When V3Mo3Sn2 (space group #155) (1 + 1 superlattice) is calculated with HLE17, the computed VBM–CBM gap is 0.0 eV.
When MgAlGaSe4 (space group #3) (2 + 2 superlattice) is calculated with PBEsol, the computed VBM–CBM gap is 1.5 eV.
We ran HSE06+D3(BJ) on a two-dimensional (2D) nanosheet of TaSe2 (two layers, parallel, Se over Ta) and found that its computed VBM–CBM gap is 0.0 eV.
When ordered Hf0.5Zr0.5TiGe (space group #99) (1 + 1 superlattice) is calculated with r2SCAN, the computed VBM–CBM gap is 0.0 eV.
We ran r2SCAN on ordered Hf2In0.5Ga0.5C (space group #166) (2 + 2 superlattice) and found that its computed VBM–CBM gap is 0.0 eV.
When HfZrCdC (space group Amm2) (1 + 1 superlattice) is calculated with PBEsol, the computed VBM–CBM gap is 0.0 eV.
We ran r2SCAN on PtNi3 (space group #194) and found that its computed VBM–CBM gap is 0.0 eV.
We ran rSCAN on Sr2MnZnO2SeS (space group #156) (1 + 1 superlattice) and found that its computed VBM–CBM gap is 1.7 eV.